DFT results

α-cristobalite SiO2(101) with 4.9 single silanols per nm², band of the Hf-Cl stretch of Cl bonded to Hf (the lower in wavenumber of 2 such; one mode per cell) at the reacting site after the step O-HfCl3* + N2H4 → O-HfCl2(NHNH2)* + HCl (earlier: HfCl4 binds at O-H and loses Cl as HCl), 1.6 nm² cell / DFT-PBEsol (remark: the product may have lower forms) / average length of the stretching bonds: 2.410 angstrom
β-Si3N4(0001) with NH2 and NH coverages of 6.0 and 6.0 nm⁻², band of the N-H stretch of hydrogen-bonded NH bonded to Hf and Si (one mode per cell) at the reacting site after the step N-H* + HfCp(NMe2)3 → N-Hf(C5H5)(NMe2)2* + HNMe2, 1.5 nm² cell / DFT-PBEsol (remark: the product may have lower forms) / average length of the stretching bonds: 1.041 angstrom
(2×1)-reconstructed Si(100) surface with each dimer capped by one OH and one H and all OH on the same side of the row, band of the Si-O stretch of O bonded to Mo and Si (mixed with the Mo-O stretch of O bonded to Mo and Si; bend of OH bonded to Si; one mode per cell) at the reacting site after the step O-H* + MoO2Cl2 → O-MoO2Cl* + HCl, 1.2 nm² cell / rev-vdW-DF2 (remark: the product may have lower forms) / average length of the stretching bonds: 1.705 angstrom